Computed values

Q: What does HSE06 ΔSCF on r2SCAN+rVV10 geometries give for a surface Hf atom (bonded to 5 O and N, and to As of the adsorbate; 1.3 Å below the adsorbate-free surface's top heavy atom) beside intact adsorbed AsH3 on aminated m-HfO2(001) with 3.8 bridging NH2/nm² and 3.8 bridging OH/nm² (at a coverage of 0.95/nm²) (remark: its lab check passed, but had no case like this; the surface is metastable, as it has a lower form; its calibration, in a metal, may not carry over; less sure for a transition metal in a compound)?
A: The BE(Hf 4f7/2) relative to E_vac of the surface prior to adsorption (single-line experimental calibration) is 20.54 eV.